First-principles data

compound  symmetry  case  method  remark  result
monoclinic Cu2GeHgS2SeTe  Cm  -  BEEF-vdW  doubtful: the gap is so narrow that the bands may be crossed or inverted  calculated E_gap 0.0 eV
RhCoRu2Ni2  Cm  at 8 GPa  r²SCAN  -  calculated E_gap 0.0 eV
In2Ga3As5  Imm2  +3% biaxial strain in the (001) plane  GGA-PBEsol  -  atomic volume 25 Å³/atom
tetragonal Al2Co4TaTi  P4/mmm  -  SevenNet-l3i5 (machine-learned potential)  -  elastic modulus C44 73.22 GPa; ν (Hill average) 0.410; polycrystalline longitudinal sound velocity 5.162 km s⁻¹; transverse acoustic velocity vT in polycrystalline form 2.019 km s⁻¹; Debye temperature from elastic wave velocities 291.1 K
cubic Cs6NbPo8Ta  P-43m  -  r²SCAN  -  CBM effective mass 0.90 m_0
rhombohedral Au4CaSb2  R-3m  -  GGA-PBEsol  -  ΔHf -0.3 eV atom⁻¹
hexagonal HfScY2Zn12  P-6m2  -  MACE-MPA-0 (machine-learned potential)  without LO-TO splitting  highest Γ-point phonon frequency 180 cm^-1
rhombohedral NbSe12Y6  R-3  -3% biaxial strain in the (0001) plane  GGA-PBEsol  -  atomic volume 25 Å³/atom